According to r2SCAN, W_Ta in beta-Ta2N (1 out of 18) has a DOS within ~0.4 eV of EF of 0.382 states/eV per atom. According to LDA, Au_Pd (site 1 of 4) in trigonal Pd13Al9 (space group P-3m1, No. 164) (1 out of 26) has a DOS within ~0.4 eV of EF of 0.308 states/eV per atom.